Computed values

CuSbS (No. 31), with the lattice vectors of CuSbSe by r²SCAN-L => density of states within about 0.2 eV of the Fermi level 0.365 states/eV per atom
Au3Mn2 (No. 139), (001)-plane biaxial strain: +3%, cell clamped out of plane by PBEsol => density of states within about 0.2 eV of the Fermi level 0.440 states/eV per atom, spin polarisation near the Fermi level -26.46 %, largest spin moment on one atom 3.895 μB, orbital moment of the most magnetic element -0.007 μB, energy relative to the unstrained cell 23.72 meV/atom, mean in-plane stress, positive in tension 7.547 GPa